Calculated properties

PtTeF2 in P21/m, #11
functional: rVV10
cell volume per atom: 17.7 Å³/atom

Rb2InBiCl6 (rubidium indium bismuth chloride) in R3, #146
functional: DFT-HSE06
formation energy per atom: -1.47 eV per atom

Ca2SSe in P4/mmm, #123, +1.5% (001) biaxial strain
functional: PBEsol+D3(BJ)
computed band-gap energy: 2.16 eV

PN2Cl5 in P1, #1
functional: rVV10
remark: doubtful
directionally averaged hole effective mass (harmonic mean): 4.331 m0

Mg-W-Rh compound MgWRh2 in P4/mmm, #123, +3% (100) biaxial strain
functional: DFT (LDA)
computed band-gap energy: 0.00 eV

Co4GeSi in P4/mmm, #123, same cell size and shape as Pt4GeSi
functional: DFT (LDA)
magnetic moment per atom: 0.50 μB/atom

Sc-W compound ScW5 in Cmmm, #65
functional: MVS
N(E) within ~0.2 eV of EF: 0.653 states/eV per atom

CdSiP2 in I-42d, -1% biaxial strain in the (100) plane
functional: DFT (LDA)
E_strain: 1.685 meV per atom
⟨σ∥⟩ (tension positive): -1.248 GPa